Calculated properties

Formula, Case, Theory, Remark, "Si 2p3/2 binding energy (referenced to the Fermi level, calibrated to one measured line) [eV]"
"H/Ru(0001) (1 ML, fcc hollow)", "Si atom (bonded to 4 H, and to 3 Ru of the surface) of intact adsorbed SiH3, coverage 0.99 × 10¹⁴ cm⁻²", r²SCAN ΔSCF on r²SCAN+rVV10 geometries, "its lab check passed, but had no case like this; a bond of the surface opens", 99.98